Task: estimate the MACE-MPA-0 (machine-learned potential) result for RbFe2S3 (space group Cmcm, #63) (+1.6% [100] uniaxial strain, lateral dimensions fixed).
Answer: ΔE vs. the undeformed cell 0.786 meV/atom and longitudinal stress in uniaxial tension (+) or compression (−) 0.687 GPa

Task: estimate the DFT (PBEsol) result for In4Ga4As7Sb (space group Amm2) (-2.4% uniaxial strain along [100], other dimensions held).
Answer: ΔE vs. the undeformed cell 5.163 meV/atom and longitudinal stress in uniaxial tension (+) or compression (−) -2.661 GPa

Q: What does PET-OMat-S (machine-learned potential) give for LiCaN (space group Pnma, #62) (biaxial ε_∥ = -2%, (001) plane)?
A: The ΔE vs. the undeformed cell is 5.123 meV/atom and the average in-plane stress (tensile positive) is -2.918 GPa.

Q: What does DFT (PBEsol) give for V3PdCu3Mg (space group P4mm) (+2.4% biaxial strain in the (001) plane)?
A: The ΔE vs. the undeformed cell is 4.853 meV/atom and the average in-plane stress (tensile positive) is 2.328 GPa.

Task: estimate the MACE-MPA-0 (machine-learned potential) result for TiTaCo6 (space group P4/mmm, #123) (biaxial ε_∥ = +4.5%, (100) plane).
Answer: ΔE vs. the undeformed cell 29.25 meV/atom and average in-plane stress (tensile positive) 7.706 GPa

Task: estimate the WC result for Hg3Zn3S5Se (space group P3m1, #156) (biaxial ε_∥ = -1%, (0001) plane).
Answer: ΔE vs. the undeformed cell 1.332 meV/atom and average in-plane stress (tensile positive) -0.940 GPa

Q: What does PET-MAD-S 1.6 (machine-learned potential) give for cubic CsPbBr3 (space group Pm-3m) (-0.75% biaxial strain in the (001) plane)?
A: The ΔE vs. the undeformed cell is 0.780 meV/atom and the average in-plane stress (tensile positive) is -0.386 GPa.

Q: What does PET-OMat-S (machine-learned potential) give for InGa3O6 (space group Cm, #8) (under uniaxial strain of -2% in the [001] direction)?
A: The ΔE vs. the undeformed cell is 1.483 meV/atom and the longitudinal stress in uniaxial tension (+) or compression (−) is -1.895 GPa.

Q: What does MACE-MPA-0 (machine-learned potential) give for Fe4Pt5Ni7 (space group P-4m2, #115) ([100]–[001] shear strain: +1.5%)?
A: The ΔE vs. the undeformed cell is 1.087 meV/atom and the shearing stress is 1.801 GPa.

Task: estimate the DFT (PBE) result for Cd5S2SeTe2 (space group I-4m2, #119) (under uniaxial strain of +1.2% in the [001] direction).
Answer: ΔE vs. the undeformed cell 0.317 meV/atom and longitudinal stress in uniaxial tension (+) or compression (−) 0.286 GPa

Task: estimate the r2SCAN meta-GGA result for Ga3AsSb2 (space group Imm2, #44) ([010]–[001] shear strain: +3.6%).
Answer: ΔE vs. the undeformed cell 5.126 meV/atom and shearing stress 1.707 GPa

Q: What does EAM (force field) give for FeCoPd (space group P3m1, #156) (+2% [0001] uniaxial strain, lateral dimensions fixed)?
A: The ΔE vs. the undeformed cell is 4.200 meV/atom and the longitudinal stress in uniaxial tension (+) or compression (−) is 5.223 GPa.